methylated amorphous SiO2 with 2.8 × 10¹⁴ Si-CH3/cm² and 1.4 × 10¹⁴ OH/cm² (SiOCH model), reaction OH* + CF3C2H4SH → C3H4F3S* + H2O, 1.45 nm² cell
functional: r2SCAN+rVV10
remark: not checked against measurements; one patch of a glass that a learned potential made; the slab may have a lower form
reaction energy from the separated reactants to the adsorbed products: 0.06 eV
reaction energy from the separated reactants to the separated products: 0.43 eV
overall reaction energy, separated reactants to separated products (annealed surface): 0.30 eV
desorption energy of the gaseous by-product: 0.37 eV

diffusion of the Si vacancy along the coincidence interface of C54 TiSi2(001) with two sheets of graphene, matched at 1:4 surface cells, rotated by 0.1°, graphene strained by -2.8% and -3.4%, with a the shortest axis and c the longest
functional: rev-vdW-DF2
remark: the same calculation in r2SCAN missed its lab check; an idealized interface
energy change on moving the defect from bulk TiSi2 to the boundary (negative if energetically favourable): -1.76 eV

Hf0.5Zr0.5O2 (polar orthorhombic Pca2₁) doped with Zn on 6.25% of the cation sublattice and charge-balanced by vacancies on 3.12% of O sites, stress-free, one quasi-random Hf15Zr15Zn2O62 cell, single domain, axis 1 the long one and 3 along the polarization as counted from fluorite
functional: PBEsol
remark: not checked against measurements
C44: 69 GPa
C55: 72 GPa
C66: 97 GPa

freestanding (110)-oriented tetragonal HfO2 (P42/nmc) thin film with a thickness of 8 cation layers, indexed on a 3.6 × 3.6 × 5.2 Å cell, bare
functional: LDA on r2SCAN+rVV10 geometries
remark: not checked against measurements; it may have no barrier to the lower form; only metastable
E_surf (mean of both faces): 2.15 J m⁻²
relative energy ΔE referenced to monoclinic P21/c bulk: 550.1 meV per cation
magnitude of the vacuum-level step across the film: 0.01 eV

appearance of F⁺ from gaseous CF3OCHF2 under electron impact (co-products: CF3OCHF + 2 e⁻), parent molecule: difluoromethyl trifluoromethyl ether
functional: r2SCAN-D4//ωB97X-D3(BJ)
thermochemical onset at 0 K: 22.64 eV

amorphous InGaZnO4, In atom (with a share of the trapped electrons; neighbours O at 2.08, 2.09 and 2.20 Å; nearest metal In at 2.75 Å; 2.76 Å from the defect) at interstitial H (charge -1; as a hydroxyl; nearest metals Zn at 2.4 Å, Ga at 2.4 Å, Zn at 2.5 Å, In at 2.7 Å and In at 2.8 Å)
functional: r2SCAN ΔSCF
remark: not checked against measurements; a learned potential made the glass; metals trap two of the electrons, and in HSE06 such forms are almost never as stable as charge +1; without the cell's charged background, about 0.2 eV higher per unit of positive charge
ΔEB(In 3d) with respect to the pristine-film In average: -0.29 eV

Ti-terminated C49 TiSi2(010) / 3.2 O atoms per nm² / Si2-terminated C49 TiSi2(010) junction, listed from the bottom up, close-packed rows parallel
functional: PBEsol
remark: the same calculation in r2SCAN missed its lab check; an idealized interface
W_sep,min: 2.67 J m⁻²

gas-phase reaction SiCl3(OiPr) → SiCl2(OiPr) + Cl
functional: PBE0-D3(BJ)
Si-L bond length in the reactant (L = leaving ligand, bound through Cl): 2.036 Å
Wiberg-Mayer bond order to the leaving group (total): 0.88
relaxed stretching force constant of the bond being broken: 288 N/m
q_Bader(leaving ligand) in the reactant: -0.76 e
electronic bond dissociation energy without fragment relaxation: 467 kJ/mol

a-InGaZnO (In:Ga:Zn = 4:2:3), O atom (neighbours Ga at 1.83 Å (which has 4 O), In at 2.19 Å (6 O), In at 2.24 Å (6 O), Zn at 2.33 Å (5 O)), defect-free, quenched sample 3
functional: HSE06 ΔSCF on r2SCAN geometries
remark: not checked against measurements; a learned potential made the glass
ΔEB(O 1s) with respect to the pristine-film O average: 0.07 eV

clean α-Al2O3(0001) surface, C atom (bonded to 3 H and Si; C-Si 1.86 Å) of intact adsorbed SiMe3(OMe), coverage 0.73 per nm²
functional: r2SCAN ΔSCF on r2SCAN+rVV10 geometries
remark: not checked against measurements; at best metastable, as a reacted form is lower
core-level C 1s binding-energy shift (relative to C bonded to 3 H and Si in gaseous SiMe3(OMe)): 0.36 eV
initial-state part of the C 1s shift (relative to C bonded to 3 H and Si in gaseous SiMe3(OMe)): 1.01 eV
final-state (screening) part of the C 1s shift (relative to C bonded to 3 H and Si in gaseous SiMe3(OMe)): -0.65 eV

gas-phase reaction Ge(dmamp)2 → Ge(dmamp) + dmamp, dmamp: 1-dimethylamino-2-methyl-2-propoxo
functional: a collision-limit estimate on ωB97M(2)//PBE0-D3(BJ)
remark: not checked against measurements
log10 of the upper limit to the high-pressure-limit rate constant (s⁻¹) at 200 °C: -23.6
log10 of the upper limit to the high-pressure-limit rate constant (s⁻¹) at 300 °C: -15.7
log10 of the upper limit to the high-pressure-limit rate constant (s⁻¹) at 400 °C: -10.1

gaseous SeH(SH)⁻, doublet, anion of: hydrido(sulfanyl)selenium
functional: ωB97X-D3(BJ)
centre-to-ligand Se–H distance: 1.463 Å
r(Se-S): 2.826 Å
θ(H–Se–S): 87 deg

gas-phase dissociation SiMe3(OEt) → SiMe2(OEt) + CH3
functional: CCSD(T)//ωB97X-D3(BJ)
remark: not checked against measurements
bond cleavage energy at 0 K: 3.99 eV

Si(110) slab with H atoms on the remaining surface sites, cell's unreacted Ge-H bonds (1, held in place) around the step SiH2Cl* → SiH* + HCl(g) (at two bonded surface atoms (Ge-SiH2Cl and Ge-H)), 1.3 nm² cell
functional: PBEsol Born charges
remark: not checked against measurements; rough, from few k-points
pre-reaction IR intensity summed over their stretching modes, with the field perpendicular to the surface: 9 km/mol

clean Mo(110), reaction Ti(NMe2)4 → Ti(NMe2)3* + NMe2* (Ti(NMe2)4 = tetrakis(dimethylamido)titanium), 1.12 nm² cell
functional: optB88-vdW//r2SCAN+rVV10
remark: r2SCAN+rVV10 missed its lab check on barriers
transition-state energy relative to the adsorbed state: 0.47 eV
apparent barrier (transition state vs. separated reactants): -2.64 eV

gas-phase abstraction Pt(CH3)3Cp + H → Pt(CH2)(CH3)2Cp + H2
functional: transition-state theory with Eckart tunneling on PBE0-D3(BJ)//ωB97X-D3(BJ)
remark: not checked against measurements
log10 k at 100 °C (high-pressure limit, k in cm³ molecule⁻¹ s⁻¹): -13.4
log10 k at 200 °C (high-pressure limit, k in cm³ molecule⁻¹ s⁻¹): -13.0
log10 k at 300 °C (high-pressure limit, k in cm³ molecule⁻¹ s⁻¹): -12.7
log10 k at 400 °C (high-pressure limit, k in cm³ molecule⁻¹ s⁻¹): -12.4